Calculated properties

ωB97X-D3(BJ) predicts that gaseous Sb(OMe)⁻ (doublet, anion of: methoxoantimony) has a Sb-O distance of 2.043 Å.

ωB97X-D3(BJ) gives gaseous SbOBr2⁻ (singlet, anion of: dibromooxoantimony) a Sb-O distance of 1.811 Å, a Sb-Br distance (center to ligand) of 2.618 Å, a Br-Sb-Br angle of 95 degrees, a smallest Br-Sb-O angle of 103 degrees and a largest Br-Sb-O angle of 104 degrees.

PBE0-D3(BJ) gives gaseous Sb(OH) a Sb-O distance (centre to ligand) of 1.969 Å, an intrinsic atomic orbital charge on the central Sb of 0.45 e and a Bader charge on the central Sb of 0.61 e.

ωB97X-D3(BJ) predicts that gaseous SbOBr3⁺ (doublet, cation of: tribromooxoantimony) has a Sb-O distance of 1.929 Å, a Sb-Br distance (center to ligand) of 2.369 Å, a smallest Br-Sb-Br angle of 111 degrees, a largest Br-Sb-Br angle of 113 degrees, a smallest Br-Sb-O angle of 102 degrees and a largest Br-Sb-O angle of 109 degrees.

B3LYP-D4/C-PCM gives the second transition state in the aqueous cleavage of the Sb-O bond of Sb(OH)2-OSb(OH)2 (a cluster model of the native oxide of a III-V compound of Sb) by HF with H3O⁺ (3 further explicit waters, etchant at 1 mol/L, its parts already together, associative path; at this point: H transfer) a Sb-O distance (bond to the leaving group) of 2.080 Å and a magnitude of the imaginary frequency of 245 cm-1.

ωB97X-D3(BJ) gives gaseous SbOBr3⁻ (doublet, anion of: tribromooxoantimony) a Sb-O distance of 1.807 Å, a shortest Sb-Br distance (center to ligand) of 2.558 Å, a longest Sb-Br distance (center to ligand) of 2.658 Å, a smallest Br-Sb-Br angle of 101 degrees, a largest Br-Sb-Br angle of 128 degrees and a smallest Br-Sb-O angle of 107 degrees.

B3LYP-D4/C-PCM predicts that the first transition state in the aqueous cleavage of the Sb-O bond of Sb(OH)2-OSb(OH)2 (a cluster model of the native oxide of a III-V compound of Sb) by H2O2 (keeping its O-O bond) (3 further explicit waters, etchant at 1 mol/L, associative path; at this point: Sb-O forms and 2 H transfers) has a Sb-O distance (bond to the leaving group) of 2.094 Å, a magnitude of the imaginary frequency of 772 cm-1, a Sb-O distance (forming bond) of 2.429 Å and an angle between the forming bond and the bond to the leaving group of 84 degrees.

B3LYP-D4/C-PCM gives the third transition state in the aqueous cleavage of the Sb-O bond of Sb(OH)2-OSb(OH)2 (a cluster model of the native oxide of a III-V compound of Sb) by water (3 further explicit waters, in pure water, associative path; at this point: 2 H transfers) a Sb-O distance (bond to the leaving group) of 2.297 Å and a magnitude of the imaginary frequency of 768 cm-1.

B3LYP-D4/C-PCM gives the second intermediate in the aqueous cleavage of the Sb-O bond of Sb(OH)2-OSb(OH)2 (a cluster model of the native oxide of a III-V compound of Sb) by HCl (3 further explicit waters, etchant at 1 mol/L, its parts already together, associative path; at this point: adduct) a Sb-O distance (bond to the leaving group) of 2.338 Å, a Sb-Cl distance (new bond) of 2.596 Å and an angle between the new bond and the bond to the leaving group of 167 degrees.

ωB97X-D3(BJ) predicts that gaseous SbOBr (name: bromooxoantimony) has a Sb-O distance of 1.785 Å, a Sb-Br distance of 2.490 Å and a Br-Sb-O angle of 104 degrees.

B3LYP-D4/C-PCM predicts that the intermediate in the aqueous cleavage of the Sb-O bond of Sb(OH)2-OSb(OH)2 (a cluster model of the native oxide of a III-V compound of Sb) by OH⁻ (3 further explicit waters, etchant at 1 mol/L, associative path; at this point: adduct) has a Sb-O distance (bond to the leaving group) of 2.024 Å.